DFT results

We ran PBE-D3(BJ) on zeolitic SiO2 (IZA code STF) under 2 bar at 320 K and found that its energy relative to the quartz analog is 10.8 kJ/mol per T.